DFT results

PET-OMat-S (machine-learned potential) gives a neutral selenium-on-cobalt antisite (4-fold site) in Co5Se8 (I-4m2, no. 119) (26-atom supercell, Se-rich conditions) an E_f of 0.7 eV.
DFT (PBEsol) predicts that the neutral tellurium vacancy (site 1 of 8) in ordered Cd0.375Zn0.625Te (R3m, no. 160) (48-atom supercell, elemental reference states) has an E_f of 3.0 eV.